Computed values

Zn2SeTe (P3m1) (at 8 GPa) was studied in PBEsol (remark: without LO-TO splitting), where its highest zone-center phonon frequency equals 256 cm-1.

rock-salt LaTe (Fm-3m) was studied in PBE, where its density of states within about 0.2 eV of the Fermi level equals 0.726 states/eV per atom and its mean Fermi velocity equals 6.164 10⁵ m/s.